Compound  Functional  Remark  Relative energy of the substitutional Ru–vacancy pair on Rh sites, referenced to the most stable Ru state there [eV]
Ru diffusion within the Σ5 symmetric tilt grain boundary with (210) boundary plane and [001] tilt axis in fcc Rh  RPBE  the same calculation in r2SCAN missed its lab check; not relaxed in its magnetic state  1.06